At the HSE06 + Boltzmann transport with a constant mean free path level, Cu3AsS4 (P-43m) (r2SCAN structure) (remark: the same calculation in r2SCAN missed its lab check; the mean Hall coefficient's sign depends on the scattering that is assumed) shows an ordinary weak-field Hall coefficient at 295 K (negative if electron-like) of 40.0 ×10⁻¹⁰ m³/C.

At the r2SCAN+SOC + Boltzmann transport with a constant relaxation time level, SrHg (Pm-3m) (after r2SCAN structural relaxation) (remark: the same calculation in r2SCAN missed its lab check on Hall coefficients for a constant mean free path) shows an ordinary weak-field Hall coefficient at 295 K (negative if electron-like) of 0.181 ×10⁻¹⁰ m³/C.

According to LAK + Boltzmann transport with a constant mean free path, NbPSe (Immm) (r2SCAN-relaxed structure, a < b < c) (remark: the same calculation in r2SCAN missed its lab check; a component's sign depends on the scattering that is assumed; so anisotropic that a polycrystal's value can lie far from the mean) has an ordinary weak-field Hall coefficient at 295 K (negative if electron-like) (field along a) of -2.21 ×10⁻¹⁰ m³/C, an ordinary weak-field Hall coefficient at 295 K (negative if electron-like) (field along b) of -11.4 ×10⁻¹⁰ m³/C, an ordinary weak-field Hall coefficient at 295 K (negative if electron-like) (field along c) of -4.90 ×10⁻¹⁰ m³/C and an ordinary weak-field Hall coefficient at 295 K (negative if electron-like) (averaged over directions) of -6.16 ×10⁻¹⁰ m³/C.

According to HSE06 + Boltzmann transport with a constant mean free path, Lu3Pd2Ga9 (Immm) (r2SCAN structure, axes a < b < c) (remark: the same calculation in r2SCAN missed its lab check; a component's sign depends on the scattering that is assumed) has an ordinary weak-field Hall coefficient at 295 K (negative if electron-like) (field along a) of 6.76 ×10⁻¹⁰ m³/C, an ordinary weak-field Hall coefficient at 295 K (negative if electron-like) (field along b) of -2.30 ×10⁻¹⁰ m³/C, an ordinary weak-field Hall coefficient at 295 K (negative if electron-like) (field along c) of -5.14 ×10⁻¹⁰ m³/C and an ordinary weak-field Hall coefficient at 295 K (negative if electron-like) (averaged over directions) of -0.225 ×10⁻¹⁰ m³/C.

According to HSE06 + Boltzmann transport with a constant mean free path, Li2La2Ge3 (Cmcm) (r2SCAN-relaxed structure, a < c < b) (remark: the same calculation in r2SCAN missed its lab check; a component's sign depends on the scattering that is assumed; so anisotropic that a polycrystal's value can lie far from the mean) has an ordinary weak-field Hall coefficient at 295 K (negative if electron-like) (field along a) of -18.4 ×10⁻¹⁰ m³/C, an ordinary weak-field Hall coefficient at 295 K (negative if electron-like) (field along b) of 6.54 ×10⁻¹⁰ m³/C, an ordinary weak-field Hall coefficient at 295 K (negative if electron-like) (field along c) of 30.3 ×10⁻¹⁰ m³/C and an ordinary weak-field Hall coefficient at 295 K (negative if electron-like) (averaged over directions) of 6.15 ×10⁻¹⁰ m³/C.

At the PBEsol + Boltzmann transport with a constant mean free path level, KHg2 (Imma) (r2SCAN-relaxed structure, a < b < c) (remark: the same calculation in r2SCAN missed its lab check) shows an ordinary weak-field Hall coefficient at 295 K (negative if electron-like) (field along a) of -2.31 ×10⁻¹⁰ m³/C, an ordinary weak-field Hall coefficient at 295 K (negative if electron-like) (field along b) of -3.09 ×10⁻¹⁰ m³/C, an ordinary weak-field Hall coefficient at 295 K (negative if electron-like) (field along c) of -1.96 ×10⁻¹⁰ m³/C and an ordinary weak-field Hall coefficient at 295 K (negative if electron-like) (averaged over directions) of -2.46 ×10⁻¹⁰ m³/C.

At the HSE06 + Boltzmann transport with a constant mean free path level, LaAl (Cmcm) (r2SCAN structure, axes c < b < a) (remark: the same calculation in r2SCAN missed its lab check; so anisotropic that a polycrystal's value can lie far from the mean) shows an ordinary weak-field Hall coefficient at 295 K (negative if electron-like) (field along a) of -12.8 ×10⁻¹⁰ m³/C, an ordinary weak-field Hall coefficient at 295 K (negative if electron-like) (field along b) of 17.1 ×10⁻¹⁰ m³/C, an ordinary weak-field Hall coefficient at 295 K (negative if electron-like) (field along c) of -21.0 ×10⁻¹⁰ m³/C and an ordinary weak-field Hall coefficient at 295 K (negative if electron-like) (averaged over directions) of -5.58 ×10⁻¹⁰ m³/C.

At the r2SCAN + Boltzmann transport with a constant mean free path level, orthorhombic palladium monogermanide (r2SCAN cell and atomic positions, with c > a > b) (remark: this method missed its lab check; a component's sign depends on the scattering that is assumed; the bands' parts of the mean Hall coefficient nearly cancel, so unequal scattering could change even its sign) shows an ordinary weak-field Hall coefficient at 295 K (negative if electron-like) (field along a) of -0.480 ×10⁻¹⁰ m³/C, an ordinary weak-field Hall coefficient at 295 K (negative if electron-like) (field along b) of -3.05 ×10⁻¹⁰ m³/C, an ordinary weak-field Hall coefficient at 295 K (negative if electron-like) (field along c) of -0.079 ×10⁻¹⁰ m³/C and an ordinary weak-field Hall coefficient at 295 K (negative if electron-like) (averaged over directions) of -1.20 ×10⁻¹⁰ m³/C.

At the PBEsol + Boltzmann transport with a constant mean free path level, cuprostibite (dicopper antimonide) (after r2SCAN structural relaxation) (remark: the same calculation in r2SCAN missed its lab check) shows an ordinary weak-field Hall coefficient at 295 K (negative if electron-like) (field along a) of 0.636 ×10⁻¹⁰ m³/C, an ordinary weak-field Hall coefficient at 295 K (negative if electron-like) (field along c) of 1.39 ×10⁻¹⁰ m³/C and an ordinary weak-field Hall coefficient at 295 K (negative if electron-like) (averaged over directions) of 0.888 ×10⁻¹⁰ m³/C.

According to r2SCAN+SOC + Boltzmann transport with a constant mean free path, ScNi4Sn (F-43m) (after r2SCAN structural relaxation) (remark: the same calculation in r2SCAN missed its lab check) has an ordinary weak-field Hall coefficient at 295 K (negative if electron-like) of 0.465 ×10⁻¹⁰ m³/C.

At the r2SCAN+SOC + Boltzmann transport with a constant mean free path level, YPtGe (Pnma) (r2SCAN cell and atomic positions, with c > a > b) (remark: the same calculation in r2SCAN missed its lab check; a component's sign depends on the scattering that is assumed; so anisotropic that a polycrystal's value can lie far from the mean) shows an ordinary weak-field Hall coefficient at 295 K (negative if electron-like) (field along a) of 4.11 ×10⁻¹⁰ m³/C, an ordinary weak-field Hall coefficient at 295 K (negative if electron-like) (field along b) of 0.191 ×10⁻¹⁰ m³/C, an ordinary weak-field Hall coefficient at 295 K (negative if electron-like) (field along c) of 2.96 ×10⁻¹⁰ m³/C and an ordinary weak-field Hall coefficient at 295 K (negative if electron-like) (averaged over directions) of 2.42 ×10⁻¹⁰ m³/C.

According to HSE06 + Boltzmann transport with a constant mean free path, FeB-type TiSi (Pnma) (r2SCAN structure, axes b < c < a) (remark: the same calculation in r2SCAN missed its lab check; a component's sign depends on the scattering that is assumed) has an ordinary weak-field Hall coefficient at 295 K (negative if electron-like) (field along a) of -8.59 ×10⁻¹⁰ m³/C, an ordinary weak-field Hall coefficient at 295 K (negative if electron-like) (field along b) of -27.0 ×10⁻¹⁰ m³/C, an ordinary weak-field Hall coefficient at 295 K (negative if electron-like) (field along c) of -1.54 ×10⁻¹⁰ m³/C and an ordinary weak-field Hall coefficient at 295 K (negative if electron-like) (averaged over directions) of -12.4 ×10⁻¹⁰ m³/C.